Simulation summary

According to r²SCAN, Pb2SnIF5 (Cm) has an electronic permittivity of 4.44.